r²SCAN run on Zr3ZnO [#63] finished: electron-phonon interaction constant λel-ph = 0.50, partial λ of the lowest three phonon branches relative to λ_tot = 25 %, Tc = 1.3 K, anisotropic Tc = 1.4 K, superconducting transition temperature from the McMillan formula = 1.5 K, Allen-Dynes superconducting critical temperature = 1.5 K
r²SCAN run on Ti4As3 [#220] finished: electron-phonon interaction constant λel-ph = 0.77, partial λ of the lowest three phonon branches relative to λ_tot = 12 %, Tc = 7.5 K, anisotropic Tc = 9.0 K, superconducting transition temperature from the McMillan formula = 8.0 K, Allen-Dynes superconducting critical temperature = 8.3 K
r²SCAN run on stumpflite (PtSb) finished: electron-phonon interaction constant λel-ph = 0.66, partial λ of the lowest three phonon branches relative to λ_tot = 54 %, Tc = 1.9 K, anisotropic Tc = 2.4 K, superconducting transition temperature from the McMillan formula = 2.1 K, Allen-Dynes superconducting critical temperature = 2.2 K; vs expt.: superconducting temperature = 2.1 K (B8_1)
PBEsol run on FeSb2O6 [#136] finished: minority-spin electron-phonon coupling constant λ = 0.33, transport EPC parameter in the minority spin channel = 0.45